DFT results

Compound, Space group, Case, Functional, Remark, ∫(ρ↑ − ρ↓) dV over the atom's Voronoi cell [electrons]
HfO2, Pca21, "La on Hf's site next to Ta on Hf's site, charge -1, spin 1/2, about C1 symmetry, nucleus: La with 8 O at 2.21 to 2.89 Å, part of the defect, 3.57 Å from the atom with the most spin", PBEsol on HSE06 geometries, the electron may be partly the host's own, 0.027
Si, -, "Ga_Si–Pt_Si center, charge 0, spin 1/2, about Cs symmetry, nucleus: Si with 3 Si at 2.34 to 2.36 Å and 1 Pt at 2.35 Å, 2.35 Å from the atom with the most spin", PBEsol on HSE06 geometries, -, 0.161